Calculated properties

| Compound | Space group | Case | Functional | Remark | Surface energy γ [J/m²] |
|---|---|---|---|---|---|
| orthorhombic CsH<sub>2</sub>I(010) | Pmmn | thickness t = 11.1 Å | DFT-LDA | doubtful: it includes the strain energy of another functional's geometry | 0.19 |
| MgAgCl3 | R-3 | (11-20) surface, 13.0 Å film | HSEsol | doubtful: it includes the strain energy of another functional's geometry | 0.24 |
| HfZr2 | Cmcm | (001) surface, 10.1 Å film | DFT (PBEsol) | - | 1.81 |
| Y3ScC2Se2 | P3m1 | (11-20) surface, 5.5 Å film | HISS | doubtful: it includes the strain energy of another functional's geometry | 1.58 |
| trigonal CaAg<sub>2</sub>S<sub>2</sub>(11-20) | P-3m1 | thickness t = 8.3 Å | HISS | doubtful: it includes the strain energy of another functional's geometry | 0.64 |
| orthorhombic MoIr<sub>2</sub>(100) | Pnma | thickness t = 4.8 Å | GAM | doubtful: it includes the strain energy of another functional's geometry | 2.96 |
| tetragonal Nb<sub>5</sub>Cr<sub>4</sub>Fe(101) | P4/mmm | thickness t = 9.0 Å | r2SCAN meta-GGA | - | 2.46 |
| rhombohedral BaPtZnIn(11-20) | R3m | thickness t = 6.7 Å | HISS+SOC | doubtful: it includes the strain energy of another functional's geometry | 0.73 |